Computed values

When monoclinic Sc6Se3Sn [P21/m] is calculated with r²SCAN, the ΔHf is -1.21 eV atom⁻¹. When monoclinic AgGaSSe [Cc] is calculated with r²SCAN, the 4d-projected electron count per Ag site in the occupied bands is 9.8, the normalized first moment of the occupied Ag 4d projected density of states about the VBM is -3.08 eV, the 4s-projected electron count per Ga site in the occupied bands is 1.0, the normalized first moment of the occupied Ga 4s projected density of states about the VBM is -7.81 eV, the 4p-projected electron count per Ga site in the occupied bands is 1.7 and the 4p-projected electron count per Se site in the occupied bands is 4.6. We ran r²SCAN on monoclinic B4Ca2Ir3Rh3 [P2/m] and found that its interband part of Im ε(ω) at a photon energy of 0.5 eV is 31, its interband part of Im ε(ω) at a photon energy of 0.75 eV is 27, its interband part of Im ε(ω) at a photon energy of 1 eV is 24, its interband part of Im ε(ω) at a photon energy of 1.25 eV is 18, its interband part of Im ε(ω) at a photon energy of 1.5 eV is 15 and its interband part of Im ε(ω) at a photon energy of 2 eV is 15. We ran r²SCAN on monoclinic As2CuHf4Ni [Pm] and found that its partial DOS of Hf 5d states at EF per eV and Hf atom is 0.82, its partial DOS of Ni 3d states at EF per eV and Ni atom is 0.57, its partial DOS of Cu 3d states at EF per eV and Cu atom is 0.17, its partial DOS of As 4s states at EF per eV and As atom is 0.009 and its partial DOS of As 4p states at EF per eV and As atom is 0.070.